{"formula": "gaseous GeMe2(NH2)2", "case": "name: diaminodimethylgermane", "xc": "G0W0@ωB97X-D3(BJ)//ωB97X-D3(BJ)", "electron binding energy of occupied level 7, numbered downward from the highest with degenerate levels taken together [eV]": 14.4, "electron binding energy of occupied level 8, numbered downward from the highest with degenerate levels taken together [eV]": 14.7, "electron binding energy of occupied level 9, numbered downward from the highest with degenerate levels taken together [eV]": 16.1, "electron binding energy of occupied level 10, numbered downward from the highest with degenerate levels taken together [eV]": 17.0}
{"formula": "gaseous Zn(NEt2)", "case": "name: (diethylamido)zinc", "xc": "G0W0@ωB97X-D3(BJ)//ωB97X-D3(BJ)", "remark": "not checked against measurements", "electron binding energy of occupied level 7, numbered downward from the highest with degenerate levels taken together [eV]": 13.0, "electron binding energy of occupied level 8, numbered downward from the highest with degenerate levels taken together [eV]": 13.7, "electron binding energy of occupied level 9, numbered downward from the highest with degenerate levels taken together [eV]": 14.4, "electron binding energy of occupied level 10, numbered downward from the highest with degenerate levels taken together [eV]": 14.5, "electron binding energy of occupied level 11, numbered downward from the highest with degenerate levels taken together [eV]": 15.2, "electron binding energy of occupied level 12, numbered downward from the highest with degenerate levels taken together [eV]": 15.5}
{"formula": "gaseous Bi(SiH3)", "case": "name: (silyl)bismuth", "xc": "G0W0@ωB97X-D3(BJ)//ωB97X-D3(BJ)", "remark": "not checked against measurements", "electron binding energy of occupied level 7, numbered downward from the highest with degenerate levels taken together [eV]": 18.3, "electron binding energy of occupied level 8, numbered downward from the highest with degenerate levels taken together [eV]": 19.2}
{"formula": "gaseous POBr3", "case": "name: tribromooxophosphorus", "xc": "G0W0@ωB97X-D3(BJ)//ωB97X-D3(BJ)", "electron binding energy of occupied level 7, numbered downward from the highest with degenerate levels taken together [eV]": 19.2}
{"formula": "gaseous Co(O)H", "case": "name: hydridooxocobalt", "xc": "G0W0@ωB97X-D3(BJ)//ωB97X-D3(BJ)", "remark": "not checked against measurements", "electron binding energy of occupied level 7, numbered downward from the highest with degenerate levels taken together [eV]": 14.1, "electron binding energy of occupied level 8, numbered downward from the highest with degenerate levels taken together [eV]": 15.1, "electron binding energy of occupied level 9, numbered downward from the highest with degenerate levels taken together [eV]": 15.5, "electron binding energy of occupied level 10, numbered downward from the highest with degenerate levels taken together [eV]": 16.1, "electron binding energy of occupied level 11, numbered downward from the highest with degenerate levels taken together [eV]": 27.7, "electron binding energy of occupied level 12, numbered downward from the highest with degenerate levels taken together [eV]": 30.0}
{"formula": "gaseous TaO(OH)2", "case": "name: dihydroxooxotantalum", "xc": "G0W0@ωB97X-D3(BJ)//ωB97X-D3(BJ)", "remark": "not checked against measurements", "electron binding energy of occupied level 7, numbered downward from the highest with degenerate levels taken together [eV]": 13.9, "electron binding energy of occupied level 8, numbered downward from the highest with degenerate levels taken together [eV]": 17.7, "electron binding energy of occupied level 9, numbered downward from the highest with degenerate levels taken together [eV]": 27.1, "electron binding energy of occupied level 10, numbered downward from the highest with degenerate levels taken together [eV]": 31.0}
{"formula": "gaseous TiCl3(OPh)", "case": "name: trichloro(phenoxo)titanium", "xc": "G0W0@ωB97X-D3(BJ)//ωB97X-D3(BJ)", "remark": "not checked against measurements", "electron binding energy of occupied level 7, numbered downward from the highest with degenerate levels taken together [eV]": 12.5, "electron binding energy of occupied level 8, numbered downward from the highest with degenerate levels taken together [eV]": 12.7, "electron binding energy of occupied level 9, numbered downward from the highest with degenerate levels taken together [eV]": 12.8, "electron binding energy of occupied level 10, numbered downward from the highest with degenerate levels taken together [eV]": 12.9, "electron binding energy of occupied level 11, numbered downward from the highest with degenerate levels taken together [eV]": 13.1, "electron binding energy of occupied level 12, numbered downward from the highest with degenerate levels taken together [eV]": 13.3}
{"formula": "gaseous Rh(PF3)", "case": "name: (trifluorophosphine)rhodium", "xc": "G0W0@ωB97X-D3(BJ)//ωB97X-D3(BJ)", "remark": "not checked against measurements", "electron binding energy of occupied level 7, numbered downward from the highest with degenerate levels taken together [eV]": 13.3, "electron binding energy of occupied level 8, numbered downward from the highest with degenerate levels taken together [eV]": 15.2, "electron binding energy of occupied level 9, numbered downward from the highest with degenerate levels taken together [eV]": 15.7, "electron binding energy of occupied level 10, numbered downward from the highest with degenerate levels taken together [eV]": 16.8, "electron binding energy of occupied level 11, numbered downward from the highest with degenerate levels taken together [eV]": 18.0, "electron binding energy of occupied level 12, numbered downward from the highest with degenerate levels taken together [eV]": 18.8}
{"formula": "gaseous IrF4", "case": "name: iridium tetrafluoride", "xc": "G0W0@ωB97X-D3(BJ)//ωB97X-D3(BJ)", "remark": "not checked against measurements", "electron binding energy of occupied level 7, numbered downward from the highest with degenerate levels taken together [eV]": 15.4, "electron binding energy of occupied level 8, numbered downward from the highest with degenerate levels taken together [eV]": 15.6, "electron binding energy of occupied level 9, numbered downward from the highest with degenerate levels taken together [eV]": 16.0, "electron binding energy of occupied level 10, numbered downward from the highest with degenerate levels taken together [eV]": 16.4, "electron binding energy of occupied level 11, numbered downward from the highest with degenerate levels taken together [eV]": 16.5, "electron binding energy of occupied level 12, numbered downward from the highest with degenerate levels taken together [eV]": 16.7}
{"formula": "gaseous Ag(PH3)", "case": "name: (phosphine)silver", "xc": "G0W0@ωB97X-D3(BJ)//ωB97X-D3(BJ)", "remark": "not checked against measurements", "electron binding energy of occupied level 7, numbered downward from the highest with degenerate levels taken together [eV]": 21.8}
{"formula": "gaseous SiMe3(OH)", "case": "name: hydroxytrimethylsilane", "xc": "G0W0@ωB97X-D3(BJ)//ωB97X-D3(BJ)", "electron binding energy of occupied level 7, numbered downward from the highest with degenerate levels taken together [eV]": 14.6, "electron binding energy of occupied level 8, numbered downward from the highest with degenerate levels taken together [eV]": 15.1, "electron binding energy of occupied level 9, numbered downward from the highest with degenerate levels taken together [eV]": 18.0}
{"formula": "gaseous Ru(OMe)3", "case": "name: trimethoxoruthenium", "xc": "G0W0@ωB97X-D3(BJ)//ωB97X-D3(BJ)", "remark": "not checked against measurements", "electron binding energy of occupied level 7, numbered downward from the highest with degenerate levels taken together [eV]": 12.0, "electron binding energy of occupied level 8, numbered downward from the highest with degenerate levels taken together [eV]": 12.2, "electron binding energy of occupied level 9, numbered downward from the highest with degenerate levels taken together [eV]": 15.0, "electron binding energy of occupied level 10, numbered downward from the highest with degenerate levels taken together [eV]": 15.3, "electron binding energy of occupied level 11, numbered downward from the highest with degenerate levels taken together [eV]": 15.3, "electron binding energy of occupied level 12, numbered downward from the highest with degenerate levels taken together [eV]": 15.4}